DFT results

Task: estimate the transition-state theory with Eckart tunneling on PBE0-D3(BJ)//ωB97X-D3(BJ) result for the gas-phase reaction Mo(cyclo[CH2CHCHCHCHCHCH])(CO)2 + SiH3OH → MoH(cyclo[CH2CHCHCHCHCHCH])(OSiH3)(CO)2 (second reactant: a molecular model of a lone silanol, in its smallest model; surface modeled: silica) (remark: not checked against measurements).
Answer: log10 of the high-pressure-limit rate constant (cm³ molecule⁻¹ s⁻¹) at 100 °C -15.2, log10 of the high-pressure-limit rate constant (cm³ molecule⁻¹ s⁻¹) at 200 °C -15.2, log10 of the high-pressure-limit rate constant (cm³ molecule⁻¹ s⁻¹) at 300 °C -15.2 and log10 of the high-pressure-limit rate constant (cm³ molecule⁻¹ s⁻¹) at 400 °C -15.1

Q: What does transition-state theory with Eckart tunneling on PBE0-D3(BJ)//ωB97X-D3(BJ) give for the gas-phase ligand exchange Cu(P(CH3)3)(acac) + AlH3 → CuH(P(CH3)3) + AlH2(acac) (acac: acetylacetonate) (remark: not checked against measurements; in ωB97M-V at 300 °C it's limited by collisions, so only an upper bound; overstated, as the saddle lies below the reactants)?
A: The log10 of the high-pressure-limit rate constant (cm³ molecule⁻¹ s⁻¹) at 100 °C is -9.4, the log10 of the high-pressure-limit rate constant (cm³ molecule⁻¹ s⁻¹) at 200 °C is -9.3, the log10 of the high-pressure-limit rate constant (cm³ molecule⁻¹ s⁻¹) at 300 °C is -9.3 and the log10 of the high-pressure-limit rate constant (cm³ molecule⁻¹ s⁻¹) at 400 °C is -9.2.

Q: What does transition-state theory with Eckart tunneling on PW6B95-D3(BJ)//ωB97X-D3(BJ) give for the oxidative addition Rh(CH2CHCH2)(CO)2(g) + SiH2Cl2(g) → Rh(CH2CHCH2)(SiH2Cl)Cl(CO)2(g) (remark: the same calculation in ωB97M-V missed its lab check on rates; may be far slower at low pressure)?
A: The log10 of the high-pressure-limit rate constant (cm³ molecule⁻¹ s⁻¹) at 100 °C is -25.5, the log10 of the high-pressure-limit rate constant (cm³ molecule⁻¹ s⁻¹) at 200 °C is -23.4, the log10 of the high-pressure-limit rate constant (cm³ molecule⁻¹ s⁻¹) at 300 °C is -22.0 and the log10 of the high-pressure-limit rate constant (cm³ molecule⁻¹ s⁻¹) at 400 °C is -20.9.

Q: What does transition-state theory with Eckart tunneling on r2SCAN-D4//ωB97X-D3(BJ) give for the gas-phase oxidative addition RhCp(CO) + H2O → RhHCp(OH)(CO) (remark: the same calculation in ωB97M-V missed its lab check on rates; may be far slower at low pressure)?
A: The log10 of the high-pressure-limit rate constant (cm³ molecule⁻¹ s⁻¹) at 100 °C is -12.1, the log10 of the high-pressure-limit rate constant (cm³ molecule⁻¹ s⁻¹) at 200 °C is -12.5, the log10 of the high-pressure-limit rate constant (cm³ molecule⁻¹ s⁻¹) at 300 °C is -12.6 and the log10 of the high-pressure-limit rate constant (cm³ molecule⁻¹ s⁻¹) at 400 °C is -12.7.

Q: What does transition-state theory with Eckart tunneling on CCSD(T)//ωB97X-D3(BJ) give for the gas-phase ligand exchange Cu(Me-amd) + BH3 → CuH + BH2N(C(CH3)(NCH3))(CH3) (Me-amd: N,N'-dimethylacetamidinate) (remark: not checked against measurements; in ωB97M-V at 300 °C it's limited by collisions, so only an upper bound; overstated, as the saddle lies below the reactants; the pair may be trapped as a complex; its basis overbinds saddles with such heavy atoms, so the barrier is probably too low)?
A: The log10 of the high-pressure-limit rate constant (cm³ molecule⁻¹ s⁻¹) at 100 °C is -9.2, the log10 of the high-pressure-limit rate constant (cm³ molecule⁻¹ s⁻¹) at 200 °C is -9.2, the log10 of the high-pressure-limit rate constant (cm³ molecule⁻¹ s⁻¹) at 300 °C is -9.1 and the log10 of the high-pressure-limit rate constant (cm³ molecule⁻¹ s⁻¹) at 400 °C is -9.1.

Task: estimate the transition-state theory with Eckart tunneling on ωB97M-V//ωB97X-D3(BJ) result for the gas-phase reaction HfI4 + Si(OH)2(OSiH3)2 → Hf(OSi(OH)(OSiH3)2)I3 + HI (second reactant: a molecular model of a geminal silanol; surface modeled: silica) (remark: not checked against measurements; another of the model's groups binds in the highest saddle, which may lie too low; overstated, as the saddle lies below the reactants).
Answer: log10 of the high-pressure-limit rate constant (cm³ molecule⁻¹ s⁻¹) at 100 °C -14.4, log10 of the high-pressure-limit rate constant (cm³ molecule⁻¹ s⁻¹) at 200 °C -15.0, log10 of the high-pressure-limit rate constant (cm³ molecule⁻¹ s⁻¹) at 300 °C -15.3 and log10 of the high-pressure-limit rate constant (cm³ molecule⁻¹ s⁻¹) at 400 °C -15.5

Q: What does transition-state theory with Eckart tunneling on ωB97M-V//ωB97X-D3(BJ) give for the gas-phase reaction HfCl4 + Si(NH2)4 → Hf(NHSi(NH2)3)Cl3 + HCl (second reactant: a molecular model of an amino group; surface modeled: silicon nitride) (remark: not checked against measurements; the pair has a much lower bound form, so the molecule may stay on the site instead; another of the model's groups binds in the highest saddle, which may lie too low; overstated, as the saddle lies below the reactants; the pair may be trapped as a complex)?
A: The log10 of the high-pressure-limit rate constant (cm³ molecule⁻¹ s⁻¹) at 100 °C is -13.0, the log10 of the high-pressure-limit rate constant (cm³ molecule⁻¹ s⁻¹) at 200 °C is -13.4, the log10 of the high-pressure-limit rate constant (cm³ molecule⁻¹ s⁻¹) at 300 °C is -13.7 and the log10 of the high-pressure-limit rate constant (cm³ molecule⁻¹ s⁻¹) at 400 °C is -13.9.

Q: What does transition-state theory with Eckart tunneling on ωB97M-V//ωB97X-D3(BJ) give for the gas-phase protolysis Rh(EtCp)(CO)2 + HI → RhI(CO)2 + EtCpH (EtCpH: 1-ethylcyclopentadiene) (remark: this method missed its lab check on rates)?
A: The log10 of the high-pressure-limit rate constant (cm³ molecule⁻¹ s⁻¹) at 100 °C is -24.8, the log10 of the high-pressure-limit rate constant (cm³ molecule⁻¹ s⁻¹) at 200 °C is -22.5, the log10 of the high-pressure-limit rate constant (cm³ molecule⁻¹ s⁻¹) at 300 °C is -21.0 and the log10 of the high-pressure-limit rate constant (cm³ molecule⁻¹ s⁻¹) at 400 °C is -19.9.